Calculated properties

Sc₂TaVAl₂As₂ (No. 6) by PBEsol => atomic volume 16.7 Å³/atom
ordered Hf₀.₂₅Zr₀.₇₅O₂ (No. 115), [001] axis strained uniaxially by +3.6% by PBE => effective mass of electrons 0.99 m_e
Al₄SbAs₂P (No. 111) by GFN1-xTB (tight binding) => atomic volume 22.4 Å³/atom
HfMoTe₄, free-standing 2D crystal, under an in-plane biaxial strain of +1.6% by CHGNet 0.3.0 (machine-learned potential) => elastic strain energy 2.124 meV/atom, average in-plane stress (tensile positive) 0.548 N/m
GaS (R-3m), -3% uniaxial strain along [1-100] by r2SCAN (remark: doubtful: it includes the strain energy of another functional's geometry) => elastic strain energy 6.865 meV/atom
CdCr₂Se₄ spinel, [111] axis strained uniaxially by +1% by r2SCAN => largest atomic spin magnetic moment 3.186 μ_B
FeCoPtNi (No. 47) by PBEsol => a 3.583 Å, length of lattice vector b 3.608 Å, unit-cell parameter c 3.685 Å, D_calc 12.85 g/cm³, mean distance to the closest neighbouring atom 2.543 Å, minimum first-shell distance around Pt 2.543 Å
BiSb₃Se₂Te₄ (No. 8), [010] axis strained uniaxially by +1.5% by PBE+D3(BJ) => atomic volume 30.3 Å³/atom
TaNb2C3 (P-3m1), -1.6% biaxial strain in the (0001) plane by PBE => calculated band gap 0.00 eV
TaWS₂Te₂ (No. 187) by PBE+D3(BJ) => D(E) averaged from about 0.2 eV below to about 0.2 eV above EF 0.611 states/eV per atom
Al₂GaNP₂ (No. 156) by PBEsol => formation energy from the elements -0.42 eV atom⁻¹
Al₆Se₇ (No. 11), at the lattice parameters of In₆Se₇ by HSE06 => calculated band gap 0.94 eV
Sc₆CoTe₂ (No. 189) by LDA => D(E) averaged from about 0.2 eV below to about 0.2 eV above EF 1.258 states/eV per atom
ordered Ge₀.₂₅Si₀.₇₅ (No. 8) by PBEsol => atomic volume 20.8 Å³/atom
YScN2 (I41/amd) by HSE06 => calculated band gap 0.97 eV
ordered Hf₀.₇₅Zr₀.₂₅O₂ (No. 115), P = 6 GPa by r2SCAN => a 3.545 Å, unit-cell parameter c 10.23 Å, D_calc 9.745 g/cm³, mean distance to the closest neighbouring atom 2.056 Å, ⟨dNN⟩ (Zr site, 4-fold coordination) 2.065 Å